Simulation summary

formula & symmetry & case & theory & remark & result & measured \\
\hline
V5Se2S2 & C2/m & (001) surface, 6.4 Å film & PBEsol+DMFT & - & largest local d moment surviving at long times in the paramagnet 1.165 Bohr magnetons; instantaneous d-shell moment (maximum over sites) 2.186 Bohr magnetons; quasiparticle mass enhancement 1.954 & - \\
Cu$_2$AlFeS$_4$ & #82 & - & PBEsol+DMFT & - & largest local d moment surviving at long times in the paramagnet 3.274 Bohr magnetons; instantaneous d-shell moment (maximum over sites) 3.368 Bohr magnetons & - \\
Ti$_2$NiZn$_5$(100) surface & #139 & 9.6 Å film & PBEsol & - & ⟨d$_{NN}$⟩ 2.556 Å; slab thickness between the outermost nuclei 7.718 Å; shortest interatomic distance 2.422 Å & - \\
HfSnGe2O8 & Imm2 & (010) surface, 9.9 Å film & r2SCAN+D3(BJ) & - & conduction band minimum below the vacuum level 5.1 eV & - \\
BeCuGaSe3 & Cm & (010) surface, 5.7 Å film & HSE06 & - & ionization potential (IP) 6.0 eV & - \\
PbO & P212121 & (100) surface, 7.9 Å film & GAM & doubtful: it includes the strain energy of another functional's geometry & surface energy σ 0.3 J/m2 & - \\
La$_2$AuP$_2$O(110) surface & #12 & 4.0 Å film & HSE06 & - & calculated lowest direct bandgap 2.027 eV & - \\
SrRhPF & #129 & In$_{Rh}$ defect, 1 in 8 & r2SCAN & - & energy of substitution 2.6 eV & - \\
Ga3AlN4 & P3m1 & C substituting for N (site 8 of 8), 4.17% C & PBEsol0 & doubtful: a hybrid seldom loses a moment, so this one has probably kept a false state from its start & calculated width of the largest electronic gap close to E$_F$ 3.288 eV; calculated HOMO-LUMO energy gap ΔE$_{HL}$ 0.000 eV; total spin moment m$_s$ of the cell 0.000 Bohr magnetons; maximum local spin moment 0.000 Bohr magnetons & Al0.25Ga0.75N (alloy): optical gap 4.2 eV (film, nanostructure, 10 K, approximate absorption edge, waveguide layer in GaN quantum dot heterostructure, photoluminescence excitation) \\
RuIrO4 & Cmmm & (010) surface, 6.3 Å film & LDA (VWN) & - & DOS within ~0.2 eV of E$_F$ 0.600 states/eV per atom & - \\
La$_5$Pt$_2$(001) surface & #15 & 3.6 Å film & r2SCAN & - & DOS within ~0.2 eV of E$_F$ 1.552 states/eV per atom & - \\
La3Ni2Ge2 & Immm & (100) surface, 4.3 Å film & PBEsol & - & vacuum work function 3.3 eV & - \\
Ba$_2$NiSbO$_6$ & #225 & - & PBEsol & - & formation enthalpy -2.0 eV atom⁻¹ & - \\
Sc5Bi4Te & I4/m & (110) surface, 13.2 Å film & HISS & doubtful: it includes the strain energy of another functional's geometry & surface energy σ 0.8 J/m2 & - \\
ordered PtSSe$_{0.6}$Te$_{0.4}$ & #156 & V$_{Te}^{0}$ defect (site 2 of 2), 45-atom cell, from the pure elements & PET-MAD-S 1.6 (machine-learned potential) & doubtful: it includes the strain energy of another functional's geometry & ΔE$_f$ 1.5 eV & - \\
Ba$_2$Sr$_2$Ir$_2$O$_9$ & #164 & - & LDA & doubtful: it includes the strain energy of another functional's geometry & formation enthalpy -2.3 eV atom⁻¹ & - \\
(100)-oriented Ni$_{2}$TbP$_{2}$ surface & #139 & thickness t = 3.8 Å & PBEsol+DMFT & - & largest local d moment surviving at long times in the paramagnet 0.057 Bohr magnetons; instantaneous d-shell moment (maximum over sites) 0.967 Bohr magnetons; quasiparticle mass enhancement 1.129 & - \\
iron dinitride (FeN$_2$) & #58 & (010) surface, 9.1 Å film & PBEsol & - & surface energy σ 1.5 J/m2 & - \\
Li$_2$ScMnS$_4$ & #10 & Li$_{Mn}^{0}$ defect, 32-atom cell & r2SCAN & - & average outward relaxation of the first-neighbor shell around the defect 0.167 Å; maximum atomic displacement in the host lattice 0.241 Å & - \\
Sr$_3$AgIn & #63 & - & PET-MAD-S 1.6 (machine-learned potential) & - & Hill shear modulus 14.33 GPa; aggregate Young's modulus Y (VRH) 35.56 GPa; ν$_H$ 0.241; aggregate compressional wave velocity V$_P$ 3.089 km s⁻¹; transverse wave speed c$_T$ in a polycrystalline solid 1.804 km s⁻¹; Debye temperature from elastic wave velocities 179.4 K & - \\
CaY$_2$TiP$_4$ & #10 & - & r2SCAN & - & unit-cell parameter a 6.695 Å; b-axis length 3.902 Å; c 6.822 Å; mass density 3.840 g cm⁻³; ⟨d$_{NN}$⟩ 2.688 Å; average distance from Ti to its 6 nearest neighbors 2.634 Å & - \\
YCuAs2 & I4/mmm & (100) surface, 7.7 Å film & HSE06 & - & calculated VBM–CBM gap 0.0 eV & - \\
Fe2CoPt3 & P2/m & (110) surface, 9.2 Å film & PBEsol & - & surface energy σ 2.4 J/m2 & - \\
ScHf5Si4 & P4/m & - & r2SCAN+SOC & - & DOS within ~0.4 eV of E$_F$ 0.661 states/eV per atom & - \\